DFT results

When the product complex of the gas-phase protolysis Rh(MeCp)(chd) + PH3 → Rh(PH2)(chd) + MeCpH (singlet; MeCpH: 1-methylcyclopentadiene, chd: 1,3-cyclohexadiene) is calculated with PBE0-D3(BJ)//ωB97X-D3(BJ) (remark: not checked against measurements), the H_rel (298 K, separated reactants as zero) is 28.2 kJ/mol. When the reactant complex of the gas-phase protolysis Nb((CH3)3CN)(N(CH3)2)3 + (CH3)2NNH2 → Nb(CH3N(CH3)NH)((CH3)3CN)(N(CH3)2)2 + HN(CH3)2 (calculated as a singlet) is calculated with ωB97M-V//ωB97X-D3(BJ) (remark: not checked against measurements), the H_rel (298 K, separated reactants as zero) is -41.5 kJ/mol. When the reactant complex of the gas-phase ligand exchange Hf(CH3)3F + Al(CH3)3 → Hf(CH3)4 + Al(CH3)2F (singlet) is calculated with PW6B95-D3(BJ)//ωB97X-D3(BJ) (remark: not checked against measurements), the H_rel (298 K, separated reactants as zero) is -78.6 kJ/mol. When the reactant complex of the gas-phase abstraction Rh(EtCp)(cod) + OH → Rh(cyclo[C(CH2CH2)CHCHCHCH])(cod) + H2O (doublet; cod: 1,5-cyclooctadiene) is calculated with PW6B95-D3(BJ)//ωB97X-D3(BJ) (remark: not checked against measurements), the H_rel (298 K, separated reactants as zero) is -73.4 kJ/mol. We ran ωB97M-V//ωB97X-D3(BJ) on the gas-phase Ga(CH₃)₃ + SiF₄ ligand-exchange product complex before dissociation into Ga(CH₃)₂F and SiF₃CH₃ (calculated as a singlet) (remark: not checked against measurements) and found that its H_rel (298 K, separated reactants as zero) is -39.6 kJ/mol. We ran PBE0-D3(BJ)//ωB97X-D3(BJ) on the reactant complex of the gas-phase oxidative addition Rh(Me-amd)(CO) + HI → RhH(Me-amd)I(CO) (Me-amd = N,N'-dimethylacetamidinate) (singlet; Me-amd: N,N'-dimethylacetamidinate) (remark: not checked against measurements) and found that its H_rel (298 K, separated reactants as zero) is -91.7 kJ/mol. We ran r2SCAN-D4//ωB97X-D3(BJ) on an intermediate of the gas-phase protolysis Pt(MeCp)(CH3)2Cl + HCl → Pt(MeCp)(CH3)Cl2 + CH4 (2S + 1 = 1, sole reacting bonds: old Pt-C, new H-C) (remark: not checked against measurements) and found that its H_rel (298 K, separated reactants as zero) is 114.7 kJ/mol. We ran PBE0-D3(BJ)//ωB97X-D3(BJ) on the reactant complex of the gas-phase ligand exchange Co(acac)2 + SiH2I2 → Co(acac)I + SiH2IOC(CH3)(CHC(CH3)(O)) (quartet; acac: acetylacetonate) (remark: not checked against measurements) and found that its H_rel (298 K, separated reactants as zero) is -26.4 kJ/mol. When the reactant complex of the gas-phase ligand exchange Ni(acac)2 + SiH3N(CH3)2 → Ni(N(CH3)2)(acac) + SiH3OC(CH3)(CHC(CH3)(O)) (triplet; acac: acetylacetonate) is calculated with PBE0-D3(BJ)//ωB97X-D3(BJ) (remark: not checked against measurements; a ground state's spin is unsure), the H_rel (298 K, separated reactants as zero) is -68.5 kJ/mol. When the reactant complex of the gas-phase protolysis HfCl4 + CH3C(O)OH → Hf(CH3C(O)O)Cl3 + HCl (singlet) is calculated with ωB97M-V//ωB97X-D3(BJ) (remark: not checked against measurements), the H_rel (298 K, separated reactants as zero) is -90.4 kJ/mol. We ran ωB97M-V//ωB97X-D3(BJ) on the post-reaction complex of the abstraction CoH(PF₃)₄ + OH → Co(PF₃)₄ + H₂O in the gas phase (spin-1/2 state) (remark: not checked against measurements) and found that its H_rel (298 K, separated reactants as zero) is -236.7 kJ/mol. When the product complex of the gas-phase protolysis InF3 + PH3 → In(PH2)F2 + HF (singlet) is calculated with PW6B95-D3(BJ)//ωB97X-D3(BJ) (remark: not checked against measurements), the H_rel (298 K, separated reactants as zero) is -92.7 kJ/mol.